DFT results

Calculations on an extra Bi atom in organosilicate glass (SiCOH) with CH2 as a quarter of its bridges (charge +3, mean over cells' lowest sites) with DFT-r2SCAN (remark: this method missed its lab check; the glass is a bond-switching model) yield a first-neighbour distance of the Bi atom of 2.30 Å. With DFT-r2SCAN, we obtain for bismuth interstitial in hydrogenated SiCN glass, 39 at.% hydrogen (charge 0, mean over cells' lowest sites) (remark: this method missed its lab check; the glass is a bond-switching model) a first-neighbour distance of the Bi atom of 2.29 Å. With DFT-r2SCAN, we obtain for an extra Bi atom in organosilicate glass (SiCOH) with two methyl groups to three Si (charge -1, mean over cells' lowest sites) (remark: this method missed its lab check; the glass is a bond-switching model) a first-neighbour distance of the Bi atom of 2.31 Å. Calculations on amorphous Al$_2$O$_3$ with one added Bi atom (charge +1, mean over cells' lowest sites) with DFT-r2SCAN (remark: this method missed its lab check; a learned potential made the glass) yield a first-neighbour distance of the Bi atom of 2.24 Å.